monoclinic Cu2Bi5O12 in C2/m was studied in r²SCAN (remark: doubtful), where its density of electronic states g(E) within roughly 0.4 eV on either side of the Fermi level equals 0.265 states/eV per atom.